Computed values

| crystal | space group | case | method | remark | result |
|---|---|---|---|---|---|
| CaGa3Rh (100) surface | I4mm, No. 107 | film thickness 10.5 Å | r²SCAN+rVV10 | - | DOS within ~0.2 eV of E_F 0.478 states/eV per atom |
| MgN4Zr3 | I4/mmm, No. 139 | - | r²SCAN+D3(BJ) | - | DOS within ~0.2 eV of E_F 0.212 states/eV per atom |
| Co3Si | - | thin film exposing the (100) face, thickness ~8 Å, Rh replacing the outermost Co atoms | PBEsol | - | DOS within ~0.2 eV of E_F 1.148 states/eV per atom; spin polarisation in the vicinity of the Fermi level -8.40 %; maximum atom-resolved spin moment 0.941 μ_B |
| In5NiPd6 (001) surface | Immm, No. 71 | film thickness 19.4 Å | r²SCAN | - | DOS within ~0.2 eV of E_F 0.456 states/eV per atom |
| beta-Ge2Mo (100) surface | I4/mmm, No. 139 | film thickness 4.9 Å | PBEsol | - | DOS within ~0.2 eV of E_F 0.579 states/eV per atom |
| PdV (110) surface | Pnma, No. 62 | film thickness 9.8 Å | r²SCAN | doubtful: the cells may be in different spin or electronic states, so their differences needn't come from the stated change | DOS within ~0.2 eV of E_F 0.827 states/eV per atom |
| BaFeN3 (010) surface | C2/m, No. 12 | film thickness 4.4 Å | WC | - | DOS within ~0.2 eV of E_F 0.425 states/eV per atom; spin polarisation in the vicinity of the Fermi level -51.61 %; maximum atom-resolved spin moment 0.277 μ_B |
| AgMg6Rh | I4/mmm, No. 139 | - | HSE06 | - | DOS within ~0.2 eV of E_F 0.283 states/eV per atom |
| Ag6Au8Pt (10-11) surface | R-3, No. 148 | film thickness 11.7 Å | PBEsol | - | DOS within ~0.2 eV of E_F 0.284 states/eV per atom |
| Au6Ba2PdSi (11-20) surface | R-3m, No. 166 | film thickness 9.9 Å | PBEsol | - | DOS within ~0.2 eV of E_F 0.276 states/eV per atom |
| CuIrRu (101) surface | P4/nmm, No. 129 | film thickness 10.4 Å | HISS | - | DOS within ~0.2 eV of E_F 0.622 states/eV per atom |
| PdRh2 | I4/mmm, No. 139 | - | r²SCAN+SOC | - | DOS within ~0.2 eV of E_F 1.706 states/eV per atom; mean carrier speed at the Fermi energy 3.325 10⁵ m/s |
| AlPdTi (10-10) surface | P6_3/mmc, No. 194 | film thickness 7.7 Å | MS-B86bl | - | DOS within ~0.2 eV of E_F 0.953 states/eV per atom |
| Al3Sc5 (100) surface | I4/mmm, No. 139 | film thickness 8.7 Å | LDA | - | DOS within ~0.2 eV of E_F 1.357 states/eV per atom |
| AgBiIn (110) surface | F-43m, No. 216 | film thickness 12.0 Å | LDA | doubtful | DOS within ~0.2 eV of E_F 0.583 states/eV per atom |
| Pt2AuZn6 | C2/m | - | r²SCAN | - | DOS within ~0.2 eV of E_F 0.247 states/eV per atom |